{"formula": "an isolated pair of neutral Sc and Fe atoms", "case": "lowest electronic state found, the interaction energy over the bare nuclei's repulsion", "xc": "scalar-relativistic r2SCAN", "remark": "not checked against measurements", "screening function at an interatomic distance of 1.1 Å": 0.00401, "screening function at an interatomic distance of 1.2 Å": 0.00226, "screening function at an interatomic distance of 1.3 Å": 0.00109, "screening function at an interatomic distance of 1.4 Å": 0.000372, "screening function at an interatomic distance of 1.5 Å": -2.39e-05, "screening function at an interatomic distance of 1.6 Å": -0.000268}
{"formula": "amorphous-phase InGaZnO4", "case": "Zn atom (neighbours O at 1.93, 1.99, 2.02 and 2.04 Å; H at 1.67 Å; nearest metal In at 2.95 Å; 1.67 Å from the defect) at interstitial H (charge 0; as H on metal; nearest metals Zn at 1.7 Å, In at 1.9 Å, Ga at 2.8 Å, Zn at 2.8 Å and In at 2.9 Å)", "xc": "LAK on r2SCAN geometries", "remark": "a learned potential made the glass; the structure isn't a minimum in HSE06; the isotropic part lacks core polarization; this form is never the stable one in HSE06", "isotropic ⁶⁷Zn hyperfine coupling constant [MHz]": -34.7, "principal ⁶⁷Zn HFCC (smallest in magnitude) [MHz]": -14.2, "intermediate-magnitude principal value of the ⁶⁷Zn hyperfine tensor [MHz]": -37.3, "⁶⁷Zn hyperfine principal value (largest in magnitude) [MHz]": -52.5}
{"formula": "interstitial La atom in hydrogenated amorphous carbon (a-C:H) containing 36 at.% H", "case": "+1 charge state, Fermi level at the middle of the gap, averaged over supercells using the most stable site in each", "xc": "r2SCAN+rVV10 on r2SCAN geometries", "remark": "not checked against measurements; the glass is a bond-switching model; the glass settled further in some cells", "insertion energy relative to bulk La [eV]": 0.31, "solution energy relative to a free lanthanum atom [eV]": -3.91}
{"formula": "Br-covered Mo(110) at a coverage of 14.3 Br atoms/nm², starting from the clean surface", "case": "0.84 nm² surface cell", "xc": "r2SCAN+rVV10", "remark": "a rebuilt layer, which a real surface needn't reach", "avg. Bader partial charge prior to modification, surface Mo binding 2 added Br [e]": -0.07, "mean net atomic charge (Bader) after modification, surface Mo with 2 added Br neighbors [e]": 0.28, "starting mean length of the surviving Mo–Mo back bonds at surface Mo to which 2 added Br will be bonded [Å]": 2.695, "average length of the unbroken Mo–Mo back bonds after surface modification, for surface Mo atoms with 2 added Br attached [Å]": 2.701}
{"formula": "Pd(100) with a single Pd adatom", "xc": "transition-state theory on PBEsol", "remark": "the same calculation in r2SCAN+rVV10 missed its lab check on barriers", "jump rate per path along the easiest diffusion direction at 25 °C [s⁻¹]": 0.025, "jump rate per path along the easiest diffusion direction at 100 °C [s⁻¹]": 17, "jump rate per path along the easiest diffusion direction at 250 °C [s⁻¹]": 27000, "jump rate per path along the easiest diffusion direction at 400 °C [s⁻¹]": 1.7e+06}
{"formula": "magnesium aluminium oxide spinel", "case": "Na substituting for Al", "xc": "DFT-HSE06", "ZPL energy for electron capture by the -1 charge state [eV]": 5.55, "lattice reorganization energy λ (e⁻ capture, initial q = -1) [eV]": 1.25, "average phonon energy for electron capture in charge state -1 [meV]": 74, "lower bound on the electron–phonon coupling strength (Huang–Rhys S) for electron capture at defect charge -1": 16.8, "configuration-coordinate crossing-point barrier for electron capture by the -1 charge state [eV]": 3.70, "vertical emission energy for radiative electron capture by the -1 state [eV]": 4.30}
{"formula": "polar Pca2₁ phase of ZrO2 with 6.25 cat.% Bi and compensating vacancies on 1.56% of O sites", "case": "zero external stress, one special quasi-random Zr30Bi2O63 cell, domain-wall-free switching with interchange of the spacer and polar layers", "xc": "DFT-PBEsol", "remark": "the same calculation in r2SCAN+rVV10 missed its lab check; real films switch at far lower fields", "forward intrinsic coercive field (maximum-slope estimate from the switching path) [MV/cm]": 9.6, "intrinsic Ec from the steepest slope of the path (backward) [MV/cm]": 4.2}
{"formula": "metathesis reaction BCl3 + Al(C2H5)3 → BCl2CH2CH3 + Al(C2H5)2Cl in the gas phase", "xc": "PW6B95-D3(BJ)//ωB97X-D3(BJ)", "remark": "not checked against measurements", "enthalpic barrier at 298 K from infinitely separated reactants along the singlet reaction path [kJ mol⁻¹]": -9.2}
{"formula": "Ru (elemental ruthenium)", "sg": "P63/mmc, no. 194", "case": "cleavage through a sheet of interstitial H in the (0001) plane, hydrogen sheet of 31.58 atoms per nm², i.e. 2 per primitive 1×1 cell, uncharged cell, split between atomic planes separated by 2.13 Å, surface then relaxed with the hydrogen on it", "xc": "DFT-r2SCAN", "E_vac − EF (of the face with H) [eV]": 5.0}
{"formula": "TiO2(110) (rutile, chlorinated, terminal Cl: 2.6 nm⁻², bridging Cl: 2.6 nm⁻²)", "case": "etch step *TiCl + *O + HF(g) + HF(g) → *TiCl-F + *O-H + HF(g) (HF splitting its H-F bond over TiCl and O, with a second HF as the proton's relay), 1.15 nm² surface cell", "xc": "r2SCAN+rVV10", "remark": "includes the strain of a crowded layer; other bonds change too; sensitive to the slab's thickness; the product isn't quite the equation's", "zero-point energy correction to the reaction energy, from separated reactants to separated products [eV]": 0.09}
{"formula": "pair of neutral He and Fe atoms in vacuum", "case": "lowest-energy state found, classical scattering from the repulsive branch, as a function of c.m. collision energy", "xc": "scalar-relativistic ωB97M-V", "remark": "not checked against measurements", "diffusion cross section at 100 eV [Å²]": 1.14, "diffusion cross section at 300 eV [Å²]": 0.553, "diffusion cross section at 1000 eV [Å²]": 0.221, "diffusion cross section at 3000 eV [Å²]": 0.0760}
{"formula": "NiSi (nickel monosilicide)", "sg": "Pnma, no. 62", "case": "W substituting for Si", "xc": "LAK + defect scattering theory", "remark": "not checked against measurements", "Δρ0,avg/c in the dilute limit [μΩ cm per at.%]": 44.5}